Calculated properties

B2Ba2CaO6 (C2/m, no. 12)
functional: DFT-r2SCAN
thermal expansion at 300 K (a): 4.5 ppm/K
thermal expansion at 300 K (b): 9.1 ppm/K
thermal expansion at 300 K (c): 17.0 ppm/K

Sc2TeS2 (Immm)
functional: r2SCAN+rVV10
thermal expansion at 300 K (a): 7.5 ppm/K
thermal expansion at 300 K (b): 5.2 ppm/K
thermal expansion at 300 K (c): 13.5 ppm/K